[HSE06] AlPt5 (P4/mmm, No. 123): volume = 14.8 Å³ per atom
[PBEsol] Au2Al2SeS3 (P1): electron effective mass = 0.27 electron masses
[PBEsol+U] LiAg3TiS4 (P-43m): bulk modulus = 37 GPa
[PBEsol] MoZr2HfN4 (Pmmm, No. 47): bulk modulus = 286 GPa
[PET-OMat-S (machine-learned potential)] PbZnCu2S2Se2 (Fmm2, No. 42), same cell size and shape as Cu2ZnGeS2Se2 (remark: without LO-TO splitting): highest zone-center phonon = 330 cm⁻¹
[optB88-vdW] ordered MgSe0.5Te0.5 (R-3m, No. 166): volume = 24.1 Å³ per atom
[vdW-DF3-opt1] CsRbMg2Sb2 (P4mm) (remark: without LO-TO splitting): highest zone-center phonon = 256 cm⁻¹
[PBEsol] hcp cadmium metal (P6_3/mmc, No. 194), external pressure of 3 GPa: density of states within about 0.2 eV of the Fermi level = 0.219 states/eV per atom, mean Fermi velocity = 14.04 10⁵ m/s, Drude plasma energy (mean over directions) = 8.132 eV, Drude plasma energy (in the basal plane) = 7.714 eV, Drude plasma energy (along c) = 8.907 eV, resistivity times mean free path, ρλ (mean over directions) = 11.84 10⁻¹⁶ Ω m²
[PBEsol] Co2MoTi3 (Fmm2, No. 42) (remark: doubtful): phonon-limited resistivity at 300 K = 159.7 μΩ cm
[PBEsol] SrCuAgGeS3Se (P1), at 8 GPa: lowest optical phonon at the zone centre (negative if imaginary) = 43.96 cm⁻¹
[HSE12s] indium(III) phosphate (InPO4) (I-4, No. 82): computed smallest direct gap = 6.013 eV
[optB86b-vdW] CmPt2 (Fd-3m, No. 227): computed band gap = 0.00 eV